Calculated properties

r2SCAN with HSE06's shift predicts that amorphous Ti88Hf12 oxide (remark: a learned potential made the glass) has a theoretical Tauc optical gap of 4.056 eV and an optical constant n at 633 nm of 2.395.
r2SCAN with HSE06's shift predicts that amorphous La95Zr5 oxide (remark: a learned potential made the glass) has a theoretical Tauc optical gap of 4.851 eV and an optical constant n at 633 nm of 2.074.